Calculated properties

DFT-PBEsol run on Mg2SeTe in R-3m finished: CBM effective mass = 0.24 mₑ
HSEsol+SOC run on CsKAuAs in Ama2, no. 40 finished: CBM effective mass = 0.55 mₑ